Calculated properties

We ran MACE-MPA-0 (machine-learned potential) on Ga2B4As3Sb3 [P3m1, #156] and found that its formation energy is 0.16 eV per atom.

We ran r2SCAN on tetragonal TiIr and found that its electronic DOS in a window of about ±0.2 eV centered on the Fermi energy is 0.881 states/eV per atom, its mean Fermi velocity ⟨vF⟩ is 4.498 10⁵ m/s and its energy per atom referenced to the Cmmm structure is 25.20 meV/atom.

When Co3PtN [Pm-3m, #221] is calculated with PBEsol, the bulk elastic modulus is 266 GPa.

When digallium triselenide [I41md, #109] (+2.4% isotropic strain within the (001) plane) is calculated with SOGGA, the E_strained − E_unstrained is 6.281 meV/atom and the direction-averaged in-plane stress σip (positive for tension) is 1.591 GPa.

When Au2ZnCl4 [I-4] is calculated with TM (remark: doubtful: it relaxed to a cell whose proportions differ from the given one's by over 8%), the V/N is 23.1 Å^3/atom.

We ran rVV10 on VSn2S5Se [P3m1] and found that its formation energy is -0.56 eV per atom.

We ran r2SCAN on Sn4PbSe5 [I4/m, #87] and found that its V/N is 27.6 Å^3/atom.

We ran rVV10 on HfSnS4 [P-3m1, #164] (1/1 superlattice) and found that its κ_lat ⊥ c at 300 K is 11.29 W m-1 K-1.

We ran PBEsol on Ag2BaSrSb2 [P-4m2] and found that its softest optical mode frequency at q = 0 (negative if unstable) is -28.17 cm-1.

When AgAlTeSe [Pm, #6] is calculated with r²SCAN+rVV10 (remark: doubtful: it includes the strain energy of another functional's geometry), the mixing energy relative to AgAlTe2 and AgAlSe2 in the Pmn21 structure is 17.03 meV/atom.

We ran r2SCAN on AlB2N2P [I-4m2, #119] (pressure: 20 GPa) and found that its a is 2.901 Å, its cell length c is 12.33 Å, its crystal density is 3.442 g/cm³, its average distance from each atom to its closest neighbor is 1.724 Å, its shortest P–neighbor distance in the first coordination shell is 1.864 Å and its largest P–ligand distance in the first coordination shell is 1.864 Å.

We ran PBEsol on InAl3Sb2As2 [P3m1] and found that its formation energy is -0.18 eV per atom.